Simulation summary

Crystal & Case & Method & Remark & Result \\
\hline
bare hexagonal La2O3(0001) & C atom (in CHO2; bonded to H and 2 O) of reacted HCOOH (split into CHO2 (on La) and H (on O)), coverage 0.83 per nm² & r2SCAN ΔSCF on r2SCAN+rVV10 geometries & not checked against measurements; other products may be lower & initial-state term of the C 1s core-level binding-energy shift relative to C with one H and 2 O neighbours in gaseous HCOOH -0.70 eV \\
beta-Si$_{3}$N$_{4}$ (0001) (clean surface) & C atom (bonded to 2 F and 2 C; C-F 1.33 Å, C-C 1.57 to 1.58 Å; one of 3 alike) of intact adsorbed octafluorocyclobutane, surface coverage 0.67 nm⁻² & r2SCAN ΔSCF on r2SCAN+rVV10 geometries & not checked against measurements; the surface is metastable, as it has a lower form; at best metastable, as a reacted form is lower & initial-state part of the C 1s shift (relative to C bonded to 2 F and 2 C in gaseous C4F8) 0.86 eV \\
bare (111)-oriented rhodium surface & C atom (bonded to H, 2 C and Co; one of 5 alike) of intact adsorbed CoCp(CO)2, surface coverage 1.01 nm⁻² & r2SCAN ΔSCF on r2SCAN+rVV10 geometries & not checked against measurements; at best metastable, as a reacted form is lower & initial-state part of the C 1s shift (relative to C bonded to H, 2 C and Co in gaseous CoCp(CO)2, after adding the adsorbate-free surface's work function) 0.93 eV \\
bare (110)-oriented tantalum surface & C atom (in C14H17Ru; bonded to H, 2 C and Ru; one of 4 alike) of reacted Ru(EtCp)2 (split into C14H17Ru (on Ta) and H (on Ta)), surface coverage 0.81 nm⁻² & r2SCAN ΔSCF on r2SCAN+rVV10 geometries & not checked against measurements; other products may be lower & initial-state part of the C 1s shift (relative to C bonded to H, 2 C and Ru in gaseous Ru(EtCp)2, a mean over 8 such atoms, after adding the adsorbate-free surface's work function) 1.76 eV \\